Simulation summary

tetragonal AlCaSr$_{2}$ (space group P4/mmm, tetragonal)
functional: DFT-r2SCAN
average volume per atom: 40 Å³ per atom